Within PBEsol, EuSrVO4 in I4mm (+2% uniaxial strain along [100]) is found to have a volume of 13 Å³ per atom.